Simulation summary

* Ti4ON (I41md), neutral N vacancy, N-rich: r2SCAN defect formation energy 4.04 eV
* Heusler Co2MnSn: r2SCAN B_0 173 GPa
* Li4V5O10 (P1): r2SCAN+U calculated band gap 0.57 eV
* Na6ZnS4 (P63mc), phosphorus dopant on a sulfur site: r2SCAN+rVV10, against HSE06's band edges distance of the deepest charge transition level from the closer band edge 1.63 eV, E_C − E_D 2.41 eV, dopant acceptor ionisation energy from the valence-band edge 1.64 eV
* ordered Nb3Ga0.25Al0.75 (Pmmm): r2SCAN mass density 7.57 g/cm³, E_compound − E_competing phases 37 meV per atom, atomisation energy per atom 5.90 eV atom⁻¹, density of states at the Fermi level 1.44 per eV per atom
* monoclinic Rb2MoO4: r2SCAN mass density 3.88 g/cm³, E_compound − E_competing phases -152 meV per atom, atomisation energy per atom 4.92 eV atom⁻¹ [expt.: density 3.877 g/cm³ (I, monoclinic, X-ray powder diffraction)]
* Cu2ZrSn (P63/mmc): PBEsol cell volume per atom 16.5 Å3/atom
* RbIn3O5 (Pnma): HSE06 net magnetization 0.00 Bohr magnetons per atom
* MnZr(BO3)2 (R-3): r2SCAN+U, with HSE06's ε∞ maximum zone-center phonon frequency with LO-TO splitting 1392 cm-1
* CaIrF6 (R-3): r2SCAN cell volume per atom 14.9 Å3/atom
* Ti3Sn7O20 (Cmmm): HSE06 calculated band gap 3.70 eV
* ScPd5Sn (P4/mmm): r2SCAN lowest E_f (antisite pair) 1.66 eV
* AsTe (P-3m1): r2SCAN+D4 cell volume per atom 26.9 Å3/atom
* VWSe4 (P-6m2): r2SCAN+rVV10 (remark: the magnetic order is undecided) highest magnetic moment on any atom 1.03 μ_B, magnetization 0.09 T, absolute DOS spin polarization at E_F 37 %, E(lowest non-FM order) − E(FM) 0.0 meV per magnetic atom
* Ba2TiO4 (I4/mmm): RPA on RPBE's orbitals, for r2SCAN+rVV10's lowest face RPA surface energy 0.50 J m-2
* Be15FeO16 (Cm): r2SCAN cell volume per atom 7.2 Å3/atom
* ZrBeSi (11-20) (P63/mmc): the study of adsorption in the RPA (on RPBE's orbitals and structures) RPA energy of atop CO relative to its most stable non-atop site 0.05 eV
* ZnGaAsS (R3m): PBEsol B_0 72 GPa
* Ca4Ta2O9 (0001) (P-3c1): HSE06, as a correction to r2SCAN HSE06 electron affinity -1.72 eV, ionisation energy (IE) of the most stable crystal face calculated with HSE06 4.59 eV
* PbMg4Ti5O16 (Cm): r2SCANh calculated smallest direct band-gap energy E_g,dir 3.48 eV, calculated SOC-corrected band gap 3.38 eV, mass density 4.56 g/cm³, E_compound − E_competing phases 92 meV per atom
* AgCuInGaTe4 (I-4): HSE06 with spin-orbit coupling calculated band gap 0.87 eV
* Nb5Ir7 (Pmm2): r2SCAN mass density 16.07 g/cm³, E_compound − E_competing phases 96 meV per atom, atomisation energy per atom 7.36 eV atom⁻¹, density of states at the Fermi level 0.88 per eV per atom
* LaNi2ZnAl4 (Immm): r2SCAN net magnetization 0.00 Bohr magnetons per atom
* Al7RhTi8N16 (P-1): r2SCAN (remark: the magnetic order is undecided) highest magnetic moment on any atom 0.26 μ_B, magnetization 0.00 T, absolute DOS spin polarization at E_F 0.00 %, E(lowest non-FM order) − E(FM) -2 meV per magnetic atom